formula & system & theory & remark & peak cross-section of the O K-edge absorption (1st of 4 peaks) [Mb] & peak cross-section of the O K-edge absorption (2nd of 4 peaks) [Mb] & peak cross-section of the O K-edge absorption (3rd of 4 peaks) [Mb] & peak cross-section of the O K-edge absorption (4th of 4 peaks) [Mb] \\
\hline
a-InGaZnO$_{4}$ & O atom (of a hydroxyl; neighbours Ga at 1.91 Å (which has 5 O), In at 2.27 Å (6 O), In at 2.57 Å (6 O); H at 0.982 Å; 0.98 Å from the defect) at interstitial H (charge +1; as a hydroxyl; nearest metals Ga at 2.4 Å, In at 2.5 Å, In at 2.7 Å, In at 2.9 Å and In at 3.0 Å), 1 eV broadening, energies calibrated against the measured ZnO peak & r2SCAN with a full core hole & not checked against measurements; a learned potential made the glass & 1.06 & 1.07 & 0.63 & 0.63 \\